We ran PBEsol on HSE06 geometries on a regular Si-Si bond with added H (charge +1; 0.1 Å into the Si from the interface; nearest its centre are Si at 1.7 Å, Si at 2.0 Å and O at 2.1 Å) in a stack of SiO2 on (001)-oriented Si (remark: atoms' shifts narrowly missed their lab check; one small model of the interface; the passivant doesn't stay bonded at the defect; the named bond stays whole, and another breaks) and found that its initial-state Si 2p binding-energy shift caused by the defect (one atom 3.6 Å from the defect's centre) is 0.38 eV, its initial-state Si 2p binding-energy shift caused by the defect (one atom 3.8 Å from the defect's centre) is 0.96 eV, its initial-state Si 2p binding-energy shift caused by the defect (one atom 3.9 Å from the defect's centre) is 0.30 eV, its initial-state Si 2p binding-energy shift caused by the defect (one atom 4.6 Å from the defect's centre) is 0.28 eV, its initial-state Si 2p binding-energy shift caused by the defect (one atom 4.8 Å from the defect's centre) is 0.25 eV and its initial-state Si 2p binding-energy shift caused by the defect (one atom 5.0 Å from the defect's centre) is 0.49 eV.
We ran PBEsol on HSE06 geometries on an O vacancy (charge 0; 0.4 Å into the Si0.5Ge0.5 from the interface; nearest its centre are Si at 1.4 Å, Si at 1.4 Å and O at 2.5 Å) in a stack of SiO2/strained-Si0.5Ge0.5(001) (in-plane lattice constant of Si) (remark: atoms' shifts narrowly missed their lab check; one small model of the interface; the alloy is an ordered stand-in) and found that its initial-state Si 2p binding-energy shift caused by the defect (mean over 2 atoms 1.4 Å from the defect's centre) is -0.07 eV, its initial-state O 1s binding-energy shift caused by the defect (mean over 2 atoms 2.5 Å from the defect's centre) is 0.06 eV, its initial-state Si 2p binding-energy shift caused by the defect (one atom 3.0 Å from the defect's centre) is 0.07 eV, its initial-state O 1s binding-energy shift caused by the defect (one atom 3.1 Å from the defect's centre) is 0.03 eV, its initial-state Si 2p binding-energy shift caused by the defect (one atom 3.1 Å from the defect's centre) is 0.07 eV and its initial-state Ge 2p binding-energy shift caused by the defect (one atom 3.2 Å from the defect's centre) is 0.05 eV.
We ran PBEsol on HSE06 geometries on an O vacancy (charge 0; 1.5 Å into the amorphous SiO2 from the interface at the C face (000-1) of 4H-SiC; nearest its centre are Si at 1.4 Å, Si at 1.5 Å and O at 2.4 Å) in a stack of nitrided SiO2 on the polar faces of 4H-SiC (remark: atoms' shifts narrowly missed their lab check; one small model of the interface) and found that its initial-state Si 2p binding-energy shift caused by the defect (one atom 1.4 Å from the defect's centre) is -0.13 eV, its initial-state Si 2p binding-energy shift caused by the defect (one atom 1.5 Å from the defect's centre) is -0.17 eV, its initial-state O 1s binding-energy shift caused by the defect (mean over 2 atoms 2.4 Å from the defect's centre) is 0.04 eV, its initial-state O 1s binding-energy shift caused by the defect (one atom 2.5 Å from the defect's centre) is -0.02 eV, its initial-state C 1s binding-energy shift caused by the defect (one atom 2.7 Å from the defect's centre) is -0.06 eV and its initial-state O 1s binding-energy shift caused by the defect (one atom 2.7 Å from the defect's centre) is -0.08 eV.